{"formula": "HfCu2", "sg": "I4/mmm", "xc": "WC", "N(E) within ~0.2 eV of EF [states/eV per atom]": 0.489, "average vF [10⁵ m/s]": 2.747}
{"formula": "CaLaCo4Ge4", "sg": "P4/mmm", "xc": "WC", "N(E) within ~0.2 eV of EF [states/eV per atom]": 0.710}